Computed values

Formula  Space group  Functional  Remark  Mixing energy relative to Li2O and Li2S in the Fm-3m structure [meV/atom]
Li8S3O  Pm-3m  r2SCAN  doubtful: it includes the strain energy of another functional's geometry  87.89
Li8SO3  Pm-3m  PET-OMAD-S (machine-learned potential)  doubtful: the cell and its end members may not have kept one structure  107.2